DFT results

Calculations on the reaction CH2CH* → CH2C* + H* on Rh(211) with optB88-vdW//rev-vdW-DF2 (remark: the same calculation in rev-vdW-DF2 missed its lab check) yield a reaction barrier measured from the adsorbed reactant of 0.48 eV.
With optB88-vdW//rev-vdW-DF2, we obtain for the reaction Mo((CH3)3CN)2* → Mo(CH3C(CH2)(CH3)N)((CH3)3CN)* + H* on Mo(111) (remark: the same calculation in rev-vdW-DF2 missed its lab check) a reaction barrier measured from the adsorbed reactant of 0.82 eV.
With optB88-vdW//rev-vdW-DF2, we obtain for the reaction Ir(MeCp)(chd)* → Ir(chd)* + (MeCp)* on Ir(111) precovered with 5.0 O per nm² (1.61 nm² cell, chd: 1,3-cyclohexadiene) (remark: the same calculation in rev-vdW-DF2 missed its lab check on clean surfaces' barriers; the barrier may be too high, as the path starts above the reactants' lowest state; DFT didn't follow the whole path) a reaction barrier measured from the adsorbed reactant of 0.73 eV.
With rev-vdW-DF2, we obtain for cyclo[CH(CH₂CH₃)CH₂CH₂CH₂CH₂]* → cyclo[C(CH₂CH₃)CH₂CH₂CH₂CH₂]* + H* on Al/Ni-terminated NiAl(110) (remark: this method missed its lab check; the barrier may be too low, as DFT didn't follow the whole path) a reaction barrier measured from the adsorbed reactant of 1.51 eV and an energy of the activated complex relative to the reactant in the gas phase of 0.96 eV.